Computed values

compound, symmetry, system, method, electron affinity (EA) [eV]
(11-20) ordered Mg0.25Cd0.75S0.5Se0.5 surface, R3m, 10.5 Å thin film, r2SCAN meta-GGA, 4.02
MgLa2SnO6, R-3, "(11-20) surface, 5.7 Å film", r2SCAN meta-GGA, 2.78
KIrF6 (potassium hexafluoroiridate(V)), R-3m, "(11-20) surface plane, 15.2 Å thin film", mBEEF, 7.61
(010) CsPdTe surface, C2/m, 6.9 Å thin film, r2SCAN meta-GGA, 3.18
(110) YAlSi surface, I4_1md, 4.3 Å thin film, DFT (PBEsol), 3.84
ZrSn2Se6, R-3, "free-standing 2D crystal, 2-layer-thick film", r2SCAN meta-GGA, 5.79
(11-20) CuGeAsS surface, R3m, 9.6 Å thin film, HSE12s, 4.70
(001) KHgS surface, C2/m, 21.3 Å thin film, DFT (PBEsol), 2.00